DFT results

optB88-vdW gives the lithium lanthanum ruthenium oxide LiLa2RuO6 (No. 12) a magnetic moment per atom of 0.30 μ_B/atom. HSE gives Mg4Mn3S6Se (No. 160) a magnetic moment per atom of 1.07 μ_B/atom. optB88-vdW gives the vanadium titanium niobium sulfide VTiNbS6 (No. 146) (at the lattice parameters of VHfNbS6) a magnetic moment per atom of 0.18 μ_B/atom. HISS gives the chromium silver mercury selenide Cr4AgHgSe8 (No. 216) (parallel spin alignment) a magnetic moment per atom of 0.81 μ_B/atom. BEEF-vdW gives Mn4Ru8SbAs3 (Pm-3m) a magnetic moment per atom of 1.00 μ_B/atom. HSE predicts that the calcium ruthenium lead oxide CaRuPb2O6 (No. 148) (+4.5% [1-100] uniaxial strain) has a magnetic moment per atom of 0.20 μ_B/atom. DFT-LDA predicts that the uranium palladium antimonide UPdSb2 (No. 129) (ε_biax = +3% in the (001) plane) has a magnetic moment per atom of 0.00 μ_B/atom. DFT-LDA predicts that MnRu5Si4 (P4/mmm) (remark: not the ground state) has a magnetic moment per atom of 0.35 μ_B/atom. r²SCAN gives the Gd-Zn-In compound Gd2Zn2In (No. 127) a magnetic moment per atom of 3.06 μ_B/atom. HSE predicts that the titanium aluminum chromium nitride TiAlCr2N4 (No. 25) (at 4.5 GPa) has a magnetic moment per atom of 0.63 μ_B/atom. v2-sregTM gives the Co-Cu-Al compound Co3CuAl2 (No. 156) a magnetic moment per atom of 0.67 μ_B/atom. r²SCAN gives the V-Re-Fe compound VReFe4 (No. 216) a magnetic moment per atom of 1.71 μ_B/atom. GGA-PBEsol predicts that Heusler MnCo2Sn (+1% [110] uniaxial strain) has a magnetic moment per atom of 1.25 μ_B/atom. As measured, unstrained MnCo2Sn (Fm-3m) has a saturation moment per atom of 1.27 μB. MS-B86bl gives the Mn-W-In compound Mn4WIn3 (No. 123) a magnetic moment per atom of 1.34 μ_B/atom. HSE gives Fe2WCSn (P4/mmm) (+1% biaxial strain in the (001) plane) a magnetic moment per atom of 0.83 μ_B/atom. GGA-PBEsol gives the Fe-Co-Ni compound FeCo4Ni3 (No. 25) a magnetic moment per atom of 1.35 μ_B/atom.